Calculated properties

trigonal Al4AsP2Sb (space group P3m1, #156), neutral As_{Sb} defect, supercell size: 72 atoms by r2SCAN meta-GGA -> calculated largest gap near EF 0.895 eV, calculated energy of the lowest unoccupied state relative to the highest occupied state 0.895 eV
trigonal ordered Ga0.75Al0.25P (space group P3m1, #156), neutral V_{Ga} defect (site 6 of 6), supercell size: 48 atoms by N12-SX (remark: doubtful: the moment doesn't fit the electron count, so bands are partly filled on this k-mesh) -> calculated largest gap near EF 1.229 eV, calculated energy of the lowest unoccupied state relative to the highest occupied state 0.000 eV, total spin magnetic moment of the cell 2 μB, maximum local spin moment 0.333 μB
YAlGeO5 (space group Pbam), Si substituting for Ge, 1 in 4 by AM05 -> calculated largest gap near EF 4.363 eV, calculated energy of the lowest unoccupied state relative to the highest occupied state 4.363 eV
Ni2O4Si spinel, W_{Ni} defect, W doping level: 12.5% by r2SCAN meta-GGA -> calculated largest gap near EF 0.816 eV, calculated energy of the lowest unoccupied state relative to the highest occupied state 0.000 eV